Calculations on Na2LaSbTe4 (space group #10) with PBEsol yield a cell volume per atom of 32.3 Å³ per atom.